## Mn at the Σ9 symmetric tilt grain boundary with [1-10] tilt axis and (114) habit plane in fcc Cu, one segregated atom for every 1.08 nm² of boundary
r²SCAN results
remark: this method missed its lab check
segregation energy at the most stable site, relative to a substitutional site in bulk Cu (negative = favorable segregation): -0.29 eV